Calculated properties

Formula  Space group  Theory  net spin moment [μB/atom]
Rb2Mn2Nb4O13  No. 12  PBE+U  0.48
Eu2YAl6Ge6  No. 162  DFT (r2SCAN)  0.93
HfFeGe  No. 194  WC  0.16
CrSn2  No. 180  DFT (PBEsol)  0.81